Calculated properties

Compound  Space group  Theory  Remark  Enthalpy of formation [eV per atom]
Ba2BrN2  C2/c  BEEF-vdW  -  -1.23
Be4MgS2Se3  R3m  rVV10  doubtful: it includes the strain energy of another functional's geometry  -0.98
S5SnSr4  R-3m  PET-MAD-S 1.6 (machine-learned potential)  -  -2.07
AlAsGa3Sb3  Pmm2  DFT-r2SCAN  -  -0.29
Si2TeS3  Cm  RPA@r2SCAN  -  -0.64
BaRhCoP2  I-4m2  DFT-r2SCAN  -  -0.95
FeAsF6  R-3  r2SCAN+rVV10  not the ground state  -2.30
HfN4Zr3  Pm-3m  DFT-HSE06  doubtful: it includes the strain energy of another functional's geometry  -1.83
Al3Ga2Hf  P-4m2  DFT-HSE06  -  -0.24
BaCaF2  R-3m  DFT-r2SCAN  -  -3.14
Sn2CdO2Cl2  C2/m  BEEF-vdW  -  -1.30
GaIn3N4  I-42m  SOGGA11  -  0.16